At the r²SCAN+rVV10 level, the etch step *WO2F + *F → WO2F2(g) (the W is an adatom, and takes F from the terrace) on W(110) + 8.0 F nm⁻² (terrace) (simulation cell with a 1.13 nm² cross-section parallel to the surface) (remark: the saddle may be that of another motion) shows a tungsten-fluorine distance in the transition-state geometry, for the bond that forms of 3.21 Å, a length of the shortest of 3 scissile W-F bonds in the transition-state geometry of 1.95 Å, a length of the longest of 3 scissile W-F bonds in the transition-state geometry of 3.59 Å and a lower-bound estimate of the imaginary harmonic frequency at the transition state of 108 1/cm.